Computed values

We ran HSE06 on r²SCAN geometries on a Zn atom (bonded to 4 O at 1.89 to 2.07 Å) in InGaZnO<sub>4</sub> with an amorphous structure (defect-free, quenched sample 4) (remark: such values missed their lab check; a learned potential made the glass) and found that its ⁶⁷Zn quadrupolar coupling constant C_Q is -20.1 MHz.